Calculated properties

| Crystal | Space group | System | Theory | Remark | Mean electron mass [m_e] | observed |
|---|---|---|---|---|---|---|
| 36H-carborundum | - | (0001) plane strained biaxially by -2.25%, remaining dimensions unchanged | r2SCAN | - | 0.52 | unstrained SiC (phase not stated): electron mass = 0.6 m_e (mean value) |
| VS2H | R3m | +2% uniaxial strain along [1-100] | HSE06+D3 | doubtful | 0.92 | - |
| C4H7I2NS2 | Cc | - | HSE06 | - | 4.50 | - |
| CH$_6$BF$_4$N$_3$ | R3m | at 2 GPa | GAM | - | 2.23 | - |
| ordered SrZr$_{0.75}$Ti$_{0.25}$O$_3$ | P4/mmm | at 2 GPa | PBEsol | - | 0.68 | - |
| InPF$_6$ | R$\bar{3}$ | - | HSE06 | - | 0.74 | - |
| C$_2$H$_7$N$_3$S$_2$ | P$\bar{1}$ | - | HSE06+D3(BJ) | - | 1.75 | - |
| C$_{16}$H$_6$S$_6$ | C2/c | - | HSE06+D3(BJ) | - | 2.95 | - |
| K$_4$ZnAsP | R3m | - | SCAN | - | 0.27 | - |
| PbMgLa2O5 | Immm | on the lattice of BaMgLa2O5 | PBEsol | - | 0.43 | - |
| Lu$_5$N$_3$O$_3$ | Pmm2 | - | HLE16 | - | 1.06 | - |
| magnesium dicarbide (MgC$_2$) | P4$_2$/mnm | - | vdW-DF-C09 | - | 0.42 | - |
| K$_2$SrZn$_2$S$_4$ | C2/m | - | vdW-DF2 | - | 0.26 | - |
| Bi$_2$ScS$_4$Cl | C2/m | at 1.5 GPa | mBEEF | - | 0.30 | - |
| La$_3$CuZrS$_7$ | P6$_3$ | under biaxial strain of +2.4% in the (10$\bar{1}$0) plane | HSE06 | - | 0.92 | - |
| C$_{20}$H$_{17}$ClN$_2$O$_4$ | P1 | - | SCAN | doubtful | 5.40 | - |
| RaAs2O6 | P-31m | +2.4% uniaxial strain along [1-100] | SOGGA | - | 0.40 | - |
| CS2 | P42/mnm | - | rVV10 | - | 1.03 | - |
| C$_{14}$H$_{16}$N$_2$S$_6$ | P$\bar{1}$ | at 4 GPa | rSCAN | - | 1.37 | - |
| C$_8$H$_{32}$N$_4$O$_{16}$P$_4$ | I$\bar{4}$ | at 2 GPa | r2SCAN | - | 1.12 | - |
| CdMnSe$_2$ | Cm | under biaxial strain of +1.6% in the (001) plane | PBEsol | - | 0.14 | - |
| LaInS$_2$ | R$\bar{3}$m | at 1 GPa | r2SCAN | - | 1.36 | - |
| orthorhombic strontium tin oxide | Pnma | - | LDA | - | 0.39 | - |
| ordered BiTeI$_{0.5}$Cl$_{0.5}$ | P3m1 | - | r²SCAN+D3(BJ) | - | 0.26 | - |
| IrYF$_6$ | R$\bar{3}$ | - | HSE06 | doubtful | 1.11 | - |
| Hf$_2$ZrSnS$_8$ | P1 | - | rev-vdW-DF2 | doubtful | 0.50 | - |
| delafossite ScCuO$_2$ | R$\bar{3}$m | - | PBEsol | - | 0.66 | - |
| K$_2$NaP | P6$_3$/mmc | - | HSE06 | - | 0.17 | - |
| C$_{10}$H$_{12}$N$_2$ | P2$_1$/c | at 1.5 GPa | PBEsol+D3(BJ) | - | 1.30 | - |
| CdSnO$_2$ | Pmm2 | at 4 GPa | r²SCAN+D3(BJ) | - | 0.31 | - |
| Pb3ZrTi2O9 | Cmmm | at 6 GPa | r2SCAN | - | 0.73 | - |
| K$_2$CuCoH$_6$ | P$\bar{3}$m1 | - | vdW-DF3-opt1 | - | 0.85 | - |